Simulation summary

[rigid-ion Morse (force field)] ZrTi2GeO8 in Cm: volume = 11.9 Å³/atom